Within r2SCAN, MgCd6SeTe6 (R3m) is found to have a lowest ω_opt(Γ) (< 0 if imaginary) of 16.95 cm-1, a directionally averaged lattice thermal conductivity κ_L at room temperature of 4.033 W/(m K), a lattice thermal conductivity κ_⊥ (normal to c) at room temperature of 4.276 W/(m K), a lattice thermal conductivity parallel to c (300 K) of 3.547 W/(m K) and an orientation-averaged phonon thermal conductivity at room temperature for isotopically pure material of 4.099 W/(m K).
Within PBEsol, VAu₄ (I4/mmm, #139) (-1.5% (001) biaxial strain) is found to have a lowest ω_opt(Γ) (< 0 if imaginary) of 40.67 cm-1.
Nb₅VMo₂ (C2, #5) was studied in HSE06, where its lowest ω_opt(Γ) (< 0 if imaginary) equals 148.4 cm-1.
SnGe₃O₈ (C2/m, #12) was studied in r2SCAN, where its lowest ω_opt(Γ) (< 0 if imaginary) equals 149.5 cm-1, its directionally averaged lattice thermal conductivity κ_L at room temperature equals 24.93 W/(m K) and its orientation-averaged phonon thermal conductivity at room temperature for isotopically pure material equals 25.91 W/(m K).
LaNi₂Si (R3̄m, #166) was studied in HSE06, where its lowest ω_opt(Γ) (< 0 if imaginary) equals 85.69 cm-1.
Heusler TiCu₂Al (ε_[110] = +1.5%, uniaxial) was studied in PET-OMat-S (machine-learned potential), where its lowest ω_opt(Γ) (< 0 if imaginary) equals 135.3 cm-1.
Cu₂ZnGeSe₂Te₂ (Fmm2, #42) was studied in PBEsol, where its lowest ω_opt(Γ) (< 0 if imaginary) equals 52.70 cm-1, its directionally averaged lattice thermal conductivity κ_L at room temperature equals 6.770 W/(m K) and its orientation-averaged phonon thermal conductivity at room temperature for isotopically pure material equals 6.892 W/(m K).
LiAu₂Si (Fm3̄m, #225) was studied in r2SCAN, where its lowest ω_opt(Γ) (< 0 if imaginary) equals 70.70 cm-1.
Within MACE-MPA-0 (machine-learned potential), Ta₂W₂Nb (I4mm, #107) is found to have a lowest ω_opt(Γ) (< 0 if imaginary) of 80.98 cm-1.
Within HSE06, Ti₄RhPd (P4/mmm, #123) is found to have a lowest ω_opt(Γ) (< 0 if imaginary) of 101.1 cm-1.
tritin tetroxide (Sn₃O₄) (P2₁/c, #14) (ε_[001] = +1%, uniaxial) was studied in rVV10, where its lowest ω_opt(Γ) (< 0 if imaginary) equals 70.86 cm-1.
Within PET-OMAD-S (machine-learned potential), Hf₃TiO₈ (I4̄2m, #121) is found to have a lowest ω_opt(Γ) (< 0 if imaginary) of 77.21 cm-1.
Within PBEsol, silver aluminum selenide (AgAlSe₂) (P3m1, #156) is found to have a lowest ω_opt(Γ) (< 0 if imaginary) of 52.89 cm-1.
germanium disulfide (GeS₂) (I4̄2d, #122) was studied in MACE-MPA-0 (machine-learned potential), where its lowest ω_opt(Γ) (< 0 if imaginary) equals 84.74 cm-1.
ReSeS (P2/m) was studied in rVV10, where its lowest ω_opt(Γ) (< 0 if imaginary) equals 17.66 cm-1.
Within PET-OMAD-S (machine-learned potential), TiV₂TaC₄ (Pmm2, #25) is found to have a lowest ω_opt(Γ) (< 0 if imaginary) of 129.1 cm-1.
Within r2SCAN, HfCr₅Ga₂ (P4̄m2, #115) is found to have a lowest ω_opt(Γ) (< 0 if imaginary) of 119.8 cm-1.
Within PBEsol, AcRhH₆ (R3̄m, #166) (-3% (0001) biaxial strain) is found to have a lowest ω_opt(Γ) (< 0 if imaginary) of 96.89 cm-1.
Within HISS, orthorhombic beryllium silicon nitride (Pna2₁, #33) is found to have a lowest ω_opt(Γ) (< 0 if imaginary) of 312.6 cm-1.
Within HSE06, A15 Fe (Pm-3n) (+2.4% biaxial strain in the (001) plane) is found to have a lowest ω_opt(Γ) (< 0 if imaginary) of -110.6 cm-1.
Within PET-OMat-S+D3(BJ) (machine-learned potential), Sc₂YAl₂N₅ (R3m, #160) (+3% biaxial strain parallel to (0001), zero out-of-plane strain) is found to have a lowest ω_opt(Γ) (< 0 if imaginary) of 104.5 cm-1.
Within HSE06, GaAlNP (P4̄m2, #115) is found to have a lowest ω_opt(Γ) (< 0 if imaginary) of 101.4 cm-1.
wakefieldite (yttrium orthovanadate) was studied in HISS+SOC, where its lowest ω_opt(Γ) (< 0 if imaginary) equals 107.5 cm-1.
Ta₂NbC₂ (C2/c, #15) was studied in PET-OMat-S (machine-learned potential), where its lowest ω_opt(Γ) (< 0 if imaginary) equals 115.9 cm-1.
WCu₅ (R32, #155) was studied in MACE-MPA-0 (machine-learned potential), where its lowest ω_opt(Γ) (< 0 if imaginary) equals 95.57 cm-1.
Within PBEsol, Mg₆In₂C (P4/mmm, #123) is found to have a lowest ω_opt(Γ) (< 0 if imaginary) of 76.04 cm-1, a 300 K lattice-scattering resistivity in the basal plane of 10.59 μΩ·cm, a ρ_c (phonon-limited, 300 K) of 24.11 μΩ·cm, a dimensionless electron–phonon coupling λ_el-ph of 0.312 and an electronic MFP λ_e (T = 300 K) of 12.86 nm.
Ba₂SH₂ (I4/mmm, #139) was studied in PBEsol, where its lowest ω_opt(Γ) (< 0 if imaginary) equals 69.68 cm-1, its one-third of the trace of the high-frequency dielectric tensor equals 5.177, its n_avg (long-wavelength limit, mean over directions) equals 2.275 and its extraordinary minus ordinary refractive index equals 0.026.
Within r2SCAN+D3(BJ), Ga₂TeSe (P6̄m2, #187) (ε_[112̄0] = +1.2%, uniaxial) is found to have a lowest ω_opt(Γ) (< 0 if imaginary) of 18.15 cm-1.
Within GFN1-xTB (tight binding), Pb4SnTe5 (R-3m) (-3% biaxial strain in the (0001) plane, other dimensions held) is found to have a lowest ω_opt(Γ) (< 0 if imaginary) of 52.84 cm-1.
BaSrCu₄ (P6/mmm, #191) was studied in PBEsol, where its lowest ω_opt(Γ) (< 0 if imaginary) equals 71.63 cm-1, its 300 K lattice-scattering resistivity in the basal plane equals 12.04 μΩ·cm, its ρ_c (phonon-limited, 300 K) equals 26.59 μΩ·cm, its dimensionless electron–phonon coupling λ_el-ph equals 0.246 and its electronic MFP λ_e (T = 300 K) equals 12.70 nm.
Within HSE06, YSc₂AlN₄ (R3̄m, #166) (pressure: 6 GPa) is found to have a lowest ω_opt(Γ) (< 0 if imaginary) of 145.7 cm-1.
MnGaP₂O₈ (C2, #5) (fixed AlGaP₂O₈ cell) was studied in r2SCAN, where its lowest ω_opt(Γ) (< 0 if imaginary) equals 52.69 cm-1.